First-principles data

Compound; Space group; Method; Result
orthorhombic W2Ir3B5; Imm2; r2SCAN meta-GGA; formation energy -0.38 eV per atom
monoclinic NaCuFe2O4; P21; r²SCAN+rVV10; "density 3.96 g/cc; formation energy with respect to competing phases 89 meV atom⁻¹; cohesive energy 4.77 eV per atom"
tetragonal TaV2B2; P4/mbm; r2SCAN meta-GGA; "density 9.43 g/cc; formation energy with respect to competing phases 25 meV atom⁻¹; cohesive energy 6.72 eV per atom; total DOS at the Fermi energy 0.31 per eV per atom"
tetragonal Rb7Ni2F11; I4/mmm; r²SCAN+U; formation energy -2.78 eV per atom
orthorhombic BaCuFeSe3; C2221; r2SCAN meta-GGA; "density 5.46 g/cc; formation energy with respect to competing phases -28 meV atom⁻¹; cohesive energy 4.10 eV per atom"
monoclinic NaB2F7; P21; r2SCAN meta-GGA; "modulus of rigidity (G) 5.3 GPa; Young's modulus of elasticity 13 GPa"
trigonal lithium silicofluoride; P-31m; r2SCAN meta-GGA; calculated min. direct gap 9.84 eV
monoclinic BaCuSeI; Cc; r²SCAN+rVV10; atomic volume 31.2 A^3/atom